DFT results

- (100) tetragonal AlZnZr₂ surface (I4/mmm, no. 139), 6.4 Å thick: DFT (LDA) E_vac − EF 3.4 eV
- (010) monoclinic UNa₂O₃ surface (C2/m, no. 12), 10.2 Å thick: DFT-PBEsol (remark: doubtful) E_vac − EF 2.3 eV
- (010) orthorhombic Rh₃Zr₂Hf surface (Immm, no. 71), 8.7 Å thick: DFT-r2SCAN E_vac − EF 4.1 eV
- (11-20) hexagonal InZnMg surface (P-6m2, no. 187), 9.3 Å thick: DFT-PBEsol E_vac − EF 4.1 eV
- (110) tetragonal Mo₄Ta₅ surface (I4/mmm, no. 139), 20.4 Å thick: DFT-r2SCAN E_vac − EF 4.8 eV
- Ag2Sn (I4/mmm), (100) surface, 3.6 Å film: DFT-PBEsol E_vac − EF 4.3 eV
- (10-11) hexagonal Pb₃Ca₅ surface (P6₃/mcm, no. 193), 7.8 Å thick: DFT-r2SCAN E_vac − EF 3.1 eV
- (010) orthorhombic GaInAg₂Sr surface (Imm2, no. 44), 8.9 Å thick: DFT-HSE06 E_vac − EF 3.4 eV